crystal	case	functional	remark	F binding energy relative to interstitial F 6.3 Å into a-InGaZnO4, positive if bound, EF at the CBM of a-InGaZnO4 [eV]
O-site N with added F close to the a-Al2O3/a-InGaZnO4 interface	within non-crystalline InGaZnO4, 6.5 Å from interface no. 1	DFT-r2SCAN	one site in one model; includes a wider rearrangement of the stack; not checked against measurements	-0.39